{"formula": "Pnma MoGe2(101) on Pnma ScAlO3(001)", "xc": "r2SCAN+rVV10 with HSE06 band edges", "remark": "this method failed a lab check: a barrier's change between two metals on one substrate", "Schottky barrier height for electrons [eV]": 3.02, "Schottky barrier height for holes [eV]": 3.52}
{"formula": "Sn (100) on top of pseudobrookite-structured Ta₃N₅ (110)", "xc": "r2SCAN+rVV10", "interface spacing [Å]": 2.20}
{"formula": "AlGaN₂ (0001) contacted by VZn₃", "xc": "r2SCAN with HSE06 band edges", "remark": "this method failed its lab check", "Schottky barrier height for electrons [eV]": 1.00, "Schottky barrier height for holes [eV]": 3.18}
{"formula": "CuTe on GaN(10-10)", "xc": "r2SCAN with HSE06 band edges", "remark": "this method failed its lab check", "Schottky barrier height for electrons [eV]": 1.17, "Schottky barrier height for holes [eV]": 1.98}
{"formula": "WSe2 on GeH", "xc": "HSE06 with r2SCAN's spin-orbit shift", "calculated band gap Eg of GeH [eV]": 1.952, "calculated band gap Eg of WSe₂ [eV]": 1.720}
{"formula": "Si (110) contacted by Nb₃Se₄", "xc": "r2SCAN with HSE06 band edges", "remark": "this method failed its lab check", "Schottky barrier height for electrons [eV]": 0.07, "Schottky barrier height for holes [eV]": 1.05}
{"formula": "tetragonal Ba₂ZrO₄ (110) on top of tetragonal NbO₂ (100)", "xc": "r2SCAN+rVV10 with HSE06 band edges", "valence band discontinuity ΔEv (positive if higher in Ba₂ZrO₄) [eV]": -2.23, "conduction band discontinuity ΔEc (positive if higher in Ba₂ZrO₄) [eV]": 0.87}
{"formula": "trigonal BaMg₂Bi₂ (101̄1)/orthorhombic Cu₂ZnSiS₄ (010) interface", "xc": "r2SCAN+rVV10", "ideal work of separation [J/m²]": 0.51, "shortest nearest-neighbor distance across the interface [Å]": 2.63, "interfacial dipole shift [eV]": -0.42}
{"formula": "crystalline MoTi deposited on a-ZrO₂", "xc": "r2SCAN meta-GGA", "remark": "a learned potential made the glass", "vacuum WF of the gate electrode with the dielectric removed [eV]": 4.311, "unrelaxed work of separation [J/m²]": 3.755}
{"formula": "Ge (100) contacted by Ni₂Ga₃", "xc": "r2SCAN meta-GGA", "interfacial energy [J/m²]": 0.95}
{"formula": "bilayer CdI2 (group 166)", "xc": "r2SCAN+rVV10", "remark": "this method failed a lab check: normal stiffness", "kn [GPa/nm]": 32.9}
{"formula": "CdS (101̄0) contacted by Cr₃Ge", "xc": "r2SCAN with HSE06 band edges", "remark": "this method failed its lab check", "Schottky barrier height for electrons [eV]": 0.25, "Schottky barrier height for holes [eV]": 1.91}
{"formula": "cubic LiZnN (110) on top of orthorhombic SrN₆ (011)", "xc": "r2SCAN+rVV10 with HSE06 band edges", "valence band discontinuity ΔEv (positive if higher in LiZnN) [eV]": 2.44, "conduction band discontinuity ΔEc (positive if higher in LiZnN) [eV]": -0.57}
{"formula": "InAs/GaSb(001) heterostructure with an interfacial Sb atom replaced by N", "case": "0.66×10¹⁴ atoms/cm²", "xc": "r2SCAN meta-GGA", "segregation energy from bulk GaSb [eV]": -0.38, "band offset shift (InAs − GaSb) [eV]": 0.04}
{"formula": "cubic MgAl₂O₄ (111) on top of orthorhombic MgGeN₂ (010)", "xc": "r2SCAN+rVV10 with HSE06 band edges", "valence band discontinuity ΔEv (positive if higher in MgAl₂O₄) [eV]": -1.16, "conduction band discontinuity ΔEc (positive if higher in MgAl₂O₄) [eV]": 1.94}
{"formula": "P63/mcm Zr5Si3(10-10) on P42/ncm AuBr(001)", "xc": "r2SCAN+rVV10", "shortest nearest-neighbor distance across the interface [Å]": 2.35, "interfacial dipole shift [eV]": -1.81}